DFT results

- ordered Cd₀.₂Hg₀.₂Zn₀.₆Te [Cm, no. 8], [001] axis strained by +3%, remaining dimensions unchanged: DFT (PBEsol) conduction-band effective mass 0.04 m0
- LuInGa₂O₆ [R3, no. 146], under biaxial strain of +1.6% in the (0001) plane, other dimensions fixed: DFT (PBEsol) conduction-band effective mass 0.24 m0
- GeBi₃SbTe₇ [P3m1, no. 156], uniaxially strained by -2.4% along [112̄0]: DFT-LDA (remark: doubtful: the gap is so narrow that the bands may be inverted) conduction-band effective mass 0.09 m0
- ordered CdSe₀.₅S₀.₅ [Pmn2₁, no. 31], (001) in-plane biaxial strain of +1.5%: DFT (PBEsol) conduction-band effective mass 0.07 m0